Calculated properties

Within r2SCAN+rVV10, the band of the antisymmetric Mo-O stretch of O bonded to Mo and Si (mixed with the Si-O stretch of O bonded to Mo and Si; one mode per cell) at the reacting site after the step O-H* + O-MoO2Cl* → (O)2MoO2* + HCl (earlier: MoO2Cl2 binds at O-H and loses Cl as HCl) on Si(100)-(2×1):H,OH (one of each per dimer, OH at the same end of every dimer in a row) (1.2 nm² per periodic cell) (remark: the product may have lower forms) is found to have a mean length of the stretching bonds of 1.887 Å, a Cartesian force constant between the bond's two atoms (along the bond) of 19.9 eV/Å² and a share of the named motion in the band of 45 %.
A surface O atom (bonded to 3 Hf, and to Si of the adsorbate; 3.5 Å below the adsorbate-free surface's top heavy atom) beside intact adsorbed SiH3Cl on a-HfO2 (6.7 OH/nm²) (surface coverage 0.84 nm⁻²) was studied in r2SCAN+rVV10 (remark: one small patch, and a learned potential made the glass; at best metastable, as a reacted form is lower), where its shortest bond length O-Hf equals 2.09 Å, its longest bond length O-Hf equals 2.46 Å and its bond length O-Si (to the adsorbate) equals 1.87 Å.
A substitutional zirconium impurity at the silicon site complexed with a substitutional carbon impurity at the oxygen site in α-quartz SiO2 (space group P3221) (charge +1, spin 1/2, about C1 symmetry, nucleus: O with 2 Si at 1.60 to 1.61 Å, 3.12 Å from the atom with the most spin) was studied in r2SCAN on HSE06 geometries (remark: a lower, rearranged state exists; in a test radical the isotropic part was over 25% off the all-electron value), where its isotropic ¹⁷O hyperfine coupling a equals -5.40 MHz and its axial ¹⁷O hyperfine coupling b (A∥ = a + 2b) equals -1.24 MHz.
Within transition-state theory with Eckart tunneling on CCSD(T)//ωB97X-D3(BJ), the oxidative addition reaction IrCl3 + SiH2Cl2 → Ir(SiH2Cl)Cl4 in the gas phase (remark: the same calculation in ωB97M-V missed its lab check on rates; a large T1 diagnostic; overstated, as the saddle lies below the reactants; may be far slower at low pressure; strong spin-orbit coupling is left out; its basis overbinds saddles with such heavy atoms, so the barrier is probably too low) is found to have a log10 of the rate constant in cm³ molecule⁻¹ s⁻¹ (100 °C, high-pressure limit) of -16.0, a log10 of the rate constant in cm³ molecule⁻¹ s⁻¹ (200 °C, high-pressure limit) of -15.8, a log10 of the rate constant in cm³ molecule⁻¹ s⁻¹ (300 °C, high-pressure limit) of -15.7 and a log10 of the rate constant in cm³ molecule⁻¹ s⁻¹ (400 °C, high-pressure limit) of -15.6.
the aqueous oxidation of the Si-Si bond of SiF3-SiH2CH3 (a cluster model of carbon-doped silicon) by HO2⁻ (3 additional explicit water molecules, 1 M etchant, stepwise oxidation) was studied in ωB97M-V/C-PCM//B3LYP-D4 (remark: this method missed its lab check; another path, with a much lower barrier, may be taken instead), where its Gibbs energy barrier at 25 °C (largest rise from the reactants or any minimum reached first) equals 37.6 kJ/mol and its log10 of the Eyring rate per bond in s⁻¹ (25 °C, 1 mol/L of etchant) equals 6.2.
Within DFT-r2SCAN, a Zn atom (bonded to 4 O; 1.98 Å from the defect) at an O vacancy (charge 0; the missing O was bonded to 2 In and 2 Zn; nearest metals In at 1.5 Å, Zn at 2.0 Å, In at 2.5 Å, Zn at 2.5 Å and Zn at 3.3 Å) in amorphous In-Zn oxide (In:Zn = 1:5) (remark: such values missed their lab check; a learned potential made the glass; includes a lasting rearrangement of the glass) is found to have a quadrupole coupling C_Q of ⁶⁷Zn of 16.8 MHz and a field-gradient asymmetry η of 0.70.
Within DFT-HSE06, a substitutional magnesium impurity at the aluminum site in alpha-Al2O3 (space group R-3c) (charge +1, spin 1, about C1 symmetry, nucleus: O with 4 Al at 1.88 to 2.04 Å, 7.21 Å from the atom with the most spin) is found to have an isotropic ¹⁷O hyperfine coupling a of -11.7 MHz, an axial ¹⁷O hyperfine coupling b (A∥ = a + 2b) of -15.5 MHz, a quadrupole coupling eQVzz/h of ¹⁷O of -1.34 MHz, a field-gradient asymmetry η of 0.88, a net spin on the atom (in its Voronoi cell) of 0.181 electrons and a net s spin on the atom (in its PAW sphere) of 0.004 electrons.
Within rev-vdW-DF2, the reaction CH3CH(CH3)OH* → CH3CH(CH3)O* + H* on Ru(0001) precovered with 4.9 C2H5 per nm² (1.02 nm² cell) (remark: this method missed its lab check on clean surfaces' barriers; the layer has a lower arrangement that the search missed; the search may have missed a lower arrangement of the layer; any barrier to entering the layer is left out) is found to have an energy of the transition state relative to the gas-phase reactant of 0.03 eV.